Within r²SCAN, an In atom (bonded to 5 O; 3.26 Å from the defect) at interstitial H (charge -1; as a hydroxyl; nearest metals Zn at 2.4 Å, Zn at 2.5 Å, Zn at 2.6 Å, In at 3.3 Å and Ga at 3.4 Å) in amorphous InGaZnO4 of low density (5.53 g/cm³) (remark: such values missed their lab check, which had only other elements; a learned potential made the glass; it may ionize in a larger cell; metals trap two of the electrons, and in HSE06 such forms are almost never as stable as charge +1; includes a lasting rearrangement of the glass) is found to have a QCC C_Q for In-115 of -264 MHz and a quadrupolar asymmetry parameter η_Q of 0.14.